{"formula": "intermetallic BaNi₃Zn₂", "sg": "P6/mmm", "xc": "MACE-MPA-0 (machine-learned potential)", "bulk modulus [GPa]": 70}
{"formula": "chromium aluminum scandium nitride (CrAl₂ScN)", "sg": "P4/mmm", "case": "at the lattice parameters of CrFe₂ScN", "xc": "r2SCAN", "density of states within about 0.4 eV of the Fermi level [states/eV per atom]": 0.683, "spin polarisation near the Fermi level [%]": -18.03, "largest spin moment on one atom [μB]": 2.251}
{"formula": "sodium lanthanum iron oxide (NaLa₂FeO₆)", "sg": "R-3", "xc": "HSE06", "remark": "doubtful: two programs disagree under PBEsol", "calculated band gap [eV]": 2.83}
{"formula": "β-NaS", "sg": "P63/mmc", "case": "+3% biaxial strain in the (0001) plane, other dimensions held", "xc": "PET-OMat-S (machine-learned potential)", "energy relative to the unstrained cell [meV/atom]": 8.838, "mean in-plane stress, positive in tension [GPa]": 1.943}
{"formula": "Ga₅P₄Sb", "sg": "I-4", "xc": "GFN1-xTB (tight binding)", "remark": "without LO-TO splitting", "top optical phonon [cm-1]": 337}
{"formula": "cesium yttrium sulfide (CsYS₂)", "sg": "R-3m", "xc": "PBEsol", "calculated smallest direct gap [eV]": 2.529}
{"formula": "cadmium mercury zinc telluride (CdHgZnTe₃)", "sg": "P3m1", "xc": "Stillinger-Weber (force field)", "volume [Å³/atom]": 31.9}
{"formula": "2H-tantalum disulfide", "case": "+1.5% [1-100] uniaxial strain", "xc": "rVV10", "lowest optical phonon at the zone centre (negative if imaginary) [cm⁻¹]": 24.70}